First-principles data

compound, space group, case, functional, remark, γ_surf [J m⁻²]
(001) GaHg surface, P2_13, 11.4 Å film, DFT (PBE), -, 0.05
(110) FeNi3B2 surface, Fmm2, 7.2 Å film, DFT (PBEsol), not the ground state, 2.76
(100) VNbO4 surface, Imm2, 4.0 Å film, PET-OMat-S (machine-learned potential), -, 0.35
GeSb2Te4, R-3m, "(10-11) surface, 3.7 Å film", PET-OMAD-S (machine-learned potential), -, 0.41